* Ni1 P1 Zn1 (Pnma): DFT-r2SCAN density 6.63 g/cm³, energy above competing phases 106 meV/atom, cohesive energy 3.45 eV/atom, states at Fermi level 0.41 per eV per atom
* zirconium monotelluride (ZrTe) (P4/nmm): DFT-PBE density 7.02 g/cm³, cohesive energy 5.18 eV/atom, states at Fermi level 0.47 per eV per atom
* Rb1 S2 Sc1 (R-3m): r2SCAN+rVV10 density 3.37 g/cm³, energy above competing phases -60 meV/atom, cohesive energy 4.82 eV/atom
* YPd2Si2 (I4/mmm): DFT-r2SCAN density 7.01 g/cm³, cohesive energy 5.31 eV/atom, states at Fermi level 0.42 per eV per atom
* Al1 F6 Li1 Na2 (P2_1/c): DFT-r2SCAN density 3.12 g/cm³, energy above competing phases 0 meV/atom, cohesive energy 4.70 eV/atom
* vanadyl arsenate (VO(AsO4)) (P4/n): r2SCAN+rVV10 density 4.17 g/cm³, energy above competing phases 8 meV/atom, cohesive energy 5.07 eV/atom
* Ba4ZnN3F (I4mm): r2SCAN+rVV10 density 5.64 g/cm³, energy above competing phases 69 meV/atom, cohesive energy 4.07 eV/atom
* CdI2-type magnesium bromide: r2SCAN+rVV10 density 3.85 g/cm³, energy above competing phases -929 meV/atom [expt.: density 3.72 g/cm³ (trigonal)]
* Bi2 Pb2 Te5 (P-3m1): DFT-r2SCAN density 7.41 g/cm³, cohesive energy 2.71 eV/atom, states at Fermi level 0.063 per eV per atom [expt.: Bi2 Pb2 Te5 (Pb2Bi2Se5 type, P-3m1): density 8.1 g/cm³ (film, from lattice parameters, electron diffraction)]
* PbTiF6 (R-3m): DFT-r2SCAN density 5.79 g/cm³, energy above competing phases -24 meV/atom, cohesive energy 4.88 eV/atom
* In2Ge3Te3O18 (P321): DFT-r2SCAN density 6.03 g/cm³, energy above competing phases 43 meV/atom, cohesive energy 4.28 eV/atom
* ZrVP (Pnma): DFT-r2SCAN density 6.27 g/cm³, energy above competing phases -120 meV/atom, cohesive energy 5.80 eV/atom, states at Fermi level 0.44 per eV per atom
* La1 N2 (I4/mmm), spin polarization neglected: DFT-PBE density 6.33 g/cm³, cohesive energy 5.75 eV/atom, states at Fermi level 0.68 per eV per atom
* Li1 Mg1 Pt1 Sb1 (F-43m): r2SCAN+rVV10 density 8.43 g/cm³, cohesive energy 3.54 eV/atom, states at Fermi level 0.299 per eV per atom
* H10 K2 Mg3 Na2 (I4/mmm): DFT-r2SCAN density 1.60 g/cm³, energy above competing phases 10 meV/atom, cohesive energy 2.23 eV/atom
* YFeO3 (P63/mmc): r2SCAN+U density 5.07 g/cm³, energy above competing phases 42 meV/atom [expt.: YFeO3 (perovskite, Pnma): density 5.667 g/cm³ (from unit-cell volume)]
* As4 Ba1 Cs1 Ni4 (P4/mmm): DFT-PBE density 6.09 g/cm³, energy above competing phases 14 meV/atom, cohesive energy 3.87 eV/atom, states at Fermi level 0.83 per eV per atom
* aluminum oxide chloride (AlOCl) (Pmmn): r2SCAN+rVV10 density 2.95 g/cm³, energy above competing phases 5 meV/atom, cohesive energy 5.33 eV/atom [expt.: density 2.6 g/cm³ (powder, X-ray density, X-ray diffraction)]
* Bi1 Hg1 N1 Zr2 (P3m1): DFT-r2SCAN density 9.82 g/cm³, cohesive energy 4.62 eV/atom, states at Fermi level 0.511 per eV per atom
* Mo2 Nb3 Si3 (P6_3/mcm): DFT-r2SCAN density 7.48 g/cm³, energy above competing phases 72 meV/atom, cohesive energy 6.11 eV/atom, states at Fermi level 0.78 per eV per atom
* Al7 Tb1 Th2 (Cmmm): DFT-r2SCAN density 6.28 g/cm³, states at Fermi level 0.578 per eV per atom
* ordered Cd0.5Zn0.5O (I-42d): r2SCAN+rVV10 density 6.37 g/cm³, energy above competing phases 73 meV/atom, cohesive energy 3.59 eV/atom
* langasite-type STGS: DFT-r2SCAN density 5.11 g/cm³, energy above competing phases -19 meV/atom, cohesive energy 6.01 eV/atom [expt.: density 5.12 g/cm³ (langasite type, single crystal, 298 K)]
* barium hexafluorotitanate (BaTiF6) (R-3m): DFT-r2SCAN density 4.34 g/cm³, energy above competing phases -96 meV/atom, cohesive energy 5.47 eV/atom
* Ag1 K1 Lu2 S4 (R3m): DFT-r2SCAN density 5.51 g/cm³, energy above competing phases 10 meV/atom, cohesive energy 4.84 eV/atom
* Al1 Ce1 Si2 (P-3m1): DFT-r2SCAN density 4.45 g/cm³, energy above competing phases -7 meV/atom, cohesive energy 4.76 eV/atom, states at Fermi level 0.41 per eV per atom
* P2 Pd2 Tb1 (I4/mmm): DFT-PBE density 8.61 g/cm³, energy above competing phases 24 meV/atom, states at Fermi level 0.26 per eV per atom
* Li1 S1 Si1 (P-3m1): DFT-r2SCAN density 1.99 g/cm³, energy above competing phases 101 meV/atom, cohesive energy 3.97 eV/atom
* Au1 La1 Sb1 (P6_3/mmc): r2SCAN+rVV10 density 9.51 g/cm³, energy above competing phases 2 meV/atom, cohesive energy 4.72 eV/atom, states at Fermi level 0.04 per eV per atom
* RhCu7 (Fm-3m): DFT-r2SCAN density 9.62 g/cm³, energy above competing phases 2 meV/atom, cohesive energy 4.09 eV/atom, states at Fermi level 0.46 per eV per atom
* Al1 La1 Si1 (P4/nmm): DFT-r2SCAN density 4.83 g/cm³, cohesive energy 4.56 eV/atom, states at Fermi level 0.576 per eV per atom
* Er3Cu4Sn4 (Immm): DFT-r2SCAN density 9.25 g/cm³, energy above competing phases 16 meV/atom, states at Fermi level 0.21 per eV per atom